Calculated properties

Task: estimate the r2SCAN+rVV10 result for a film of V₃Sn(110) on SrTiO₃(110).
Answer: shortest distance across 1.84 Å and interface dipole -0.0844 eV

Task: estimate the DFT (r2SCAN) result for TiTa₃C₂ in P2₁/c (partner: sapphire(0001)).
Answer: work of adhesion to sapphire(0001) by r2SCAN 2.47 J/m², wetting ratio with sapphire(0001) by r2SCAN 0.36 and energy of the interface with sapphire(0001) by r2SCAN 2.85 J/m²

Q: What does r2SCAN+rVV10 give for a film of hexagonal GaN(101̄0) on CaPtO₃(001)?
A: The shortest distance across is 1.87 Å.

Task: estimate the HSE06+SOC result for In0.1875Ga0.8125N/Al0.875Ga0.125N on Al0.1875Ga0.8125N(10−10).
Answer: electron barrier from the first layer into the second 1.46 eV, calculated first layer's gap 2.55 eV and calculated second layer's gap 4.88 eV

Q: What does r2SCAN with HSE06 band edges give for a Ru₃Pt electrode on a-HfSiO₄ (remark: a learned potential made the glass; doubtful)?
A: The hole barrier is 3.96 eV.

Task: estimate the r2SCAN+rVV10 with HSE06 band edges result for Fm-3m MgS(100) on Fd-3m Si(100).
Answer: valence offset (film less substrate) -2.30 eV and conduction offset (film less substrate) 0.422 eV

Q: What does r2SCAN+rVV10 with HSE06 band edges give for Fm-3m RbBr(110) on Immm RbO(011), fit 2?
A: The valence offset (film less substrate) is -3.24 eV and the conduction offset (film less substrate) is -1.38 eV.

Q: What does G₀W₀@r2SCAN (with r2SCAN's spin-orbit coupling added) give for CsK₂YNb₂O₈ in P3m1?
A: The calculated least direct gap by G0W0 with spin-orbit coupling is 6.82 eV and the calculated excess of the least direct gap over the band gap by G0W0 with spin-orbit coupling is 0.07 eV.

Task: estimate the a dielectric-dependent hybrid+SOC result for the AgTaO₃/KₓNa₁₋ₓSbO₃ (x = 0.5) heterojunction, (001) orientation, at the in-plane lattice constant of SrZr₀.₂₅Ti₀.₇₅O₃ (remark: this method failed a lab check: barrier for electrons).
Answer: electron barrier from the first layer into the second -2.05 eV

Q: What does r2SCAN+rVV10 give for a vertical BiTeCl/phosphorene heterostructure of monolayers (remark: unreliable, as it has next to no gap)?
A: The binding energy is 12.0 meV/Å², the spacing is 3.40 Å and the interface dipole is -0.0152 eV.

Q: What does r2SCAN+rVV10 with HSE06 band edges give for CaS(100) on a ThOS(001) substrate?
A: The valence offset (film less substrate) is 0.131 eV and the conduction offset (film less substrate) is 1.68 eV.

Task: estimate the r2SCAN+rVV10 result for a film of cubic ZnS(100) on triclinic HfZrO₄(001) [baddeleyite (001)].
Answer: work of separation 1.37 J/m², shortest distance across 2.03 Å and interface dipole 0.199 eV

Task: estimate the r2SCAN+rVV10 result for a film of cubic CdS(111)A on rhombohedral InSe(0001).
Answer: work of separation 0.369 J/m², shortest distance across 3.06 Å and interface dipole 0.392 eV

Q: What does r2SCAN+rVV10 with HSE06 band edges give for cubic SrZrO₃(100) on a CaO₂(001) substrate?
A: The valence offset (film less substrate) is 0.150 eV and the conduction offset (film less substrate) is -0.111 eV.

Q: What does r2SCAN+rVV10 with HSE06 band edges give for a vertical In2Se3-oct/WSeS heterostructure of monolayers?
A: The electron barrier from the lower sheet into the upper is -1.27 eV.

Q: What does r2SCAN+rVV10 give for the Ti₂CCl₂/PdSe₂ monolayer junction?
A: The unrelaxed work of separation is 0.233 J/m², the spacing is 3.26 Å, the work function of the contact is 4.63 eV and the change of vacuum level on adding the sheet is 0.103 eV.

Q: What does r2SCAN+rVV10 with HSE06 band edges give for HfSiO₄(110) on an AgAlTe₂(110) substrate?
A: The valence offset (film less substrate) is -4.09 eV and the conduction offset (film less substrate) is 1.24 eV.

Q: What does r2SCAN+rVV10 give for a film of TiAl₃(101) on InN(0001)A?
A: The shortest distance across is 1.79 Å and the interface dipole is -0.287 eV.

Q: What does r2SCAN+rVV10 give for a film of MgO(100) on Cu₂O(110)?
A: The work of separation is 1.12 J/m², the shortest distance across is 2.10 Å and the interface dipole is -0.806 eV.

Q: What does r2SCAN with HSE06 band edges give for Co₂Si on a BeTe(001) substrate (remark: this method failed a lab check: a barrier's change between two contacts on one III–V crystal; this method failed a lab check: a barrier's change between two nitrides or other such compounds on Si or Ge)?
A: The electron barrier is 2.16 eV and the hole barrier is 0.248 eV.

Q: What does r2SCAN+rVV10 with HSE06 band edges give for Fm-3m CaO(100) on Fm-3m LiF(100)?
A: The valence offset (film less substrate) is 3.18 eV and the conduction offset (film less substrate) is -3.36 eV.

Task: estimate the r2SCAN+rVV10 with HSE06 band edges result for Fm-3m NaF(100) on I23 Bi12GeO20(100).
Answer: valence offset (film less substrate) -2.41 eV and conduction offset (film less substrate) 3.06 eV

Q: What does r2SCAN+rVV10 give for a film of Ti(101̄0) on LiI(100)?
A: The shortest distance across is 2.88 Å and the interface dipole is 1.32 eV.

Q: What does r2SCAN+rVV10 give for a film of BaF₂(110) on YF₃(010)?
A: The work of separation is 0.531 J/m², the shortest distance across is 2.23 Å and the interface dipole is -2.58 eV.